transition-state theory on r2SCAN+rVV10 run on amorphous SiO2 with one OH group per six Si atoms (Si36O75H6 model), reaction Si-OH + HCl → Si-Cl + H2O of one molecule with one Si-OH bond, local environment of one typical 1.62 Å bond: 4 O around the attacked Si, 1 H and 1 Si on the leaving O, whose remaining bond makes 115° with that bond (remark: not checked against measurements; the glass is a bond-switching model; may be several orders of magnitude too high; rough, as the saddle's unstable mode wasn't resolved; leaves out any barrier to the bond's final parting; no tunnelling or back reaction) finished: decadic logarithm of the rate coefficient in s⁻¹ for a molecule in the site neighbouring the bond at 25 °C = -7.9, log10 per-bond rate (s⁻¹, equilibrated with 1 bar of gas, 25 °C) = -13.6
transition-state theory on r2SCAN+rVV10 run on a-SiOₓ (x = 1.5, Si44O66 model), reaction Si-Si + NH3 → Si-NH2 + H-Si of one molecule with one Si-Si bond, at one 2.34 Å bond picked as typical, with the attacked Si bonded to 2 O and 2 Si, and the leaving Si to 4 Si at angles of 96°, 97° and 104° to the bond (remark: not checked against measurements; the glass is a bond-switching model; other bonds change too; may be several orders of magnitude too high; the highest of 2 saddles; includes the molecule's move from another atom, where it may react more easily; no tunnelling or back reaction) finished: decadic logarithm of the rate coefficient in s⁻¹ for a molecule in the site neighbouring the bond at 25 °C = -41.1
transition-state theory on r2SCAN+rVV10 run on hydrogenated amorphous silicon nitride (SiN:H) with 20% H (modelled as Si44N62H26), reaction Si-H + H2S → Si-SH + H2 of one molecule with one Si-H bond, at one 1.48 Å bond picked as typical, with the attacked Si bonded to 2 H and 2 N, and the leaving H to 1 Si (remark: not checked against measurements; the glass is a bond-switching model; other bonds change too; may be several orders of magnitude too high; includes the molecule's move from another atom, where it may react more easily; no tunnelling or back reaction) finished: decadic logarithm of the rate coefficient in s⁻¹ for a molecule in the site neighbouring the bond at 25 °C = -4.2
BEEF-vdW + harmonic transition-state theory on rescaled rev-vdW-DF2 geometries and vibrations run on out-diffusion of nitrogen at the Al-terminated (001) surface of θ-CuAl2, N coverage 1.4 nm⁻², lowest-energy subsurface site (depth ≤ 2.15 Å) → lowest-energy adsorption site (remark: not checked against measurements) finished: log10 k (k in s⁻¹) at 200 °C = 5.7, log10 k (k in s⁻¹) at 300 °C = 7.0, log10 k (k in s⁻¹) at 400 °C = 7.9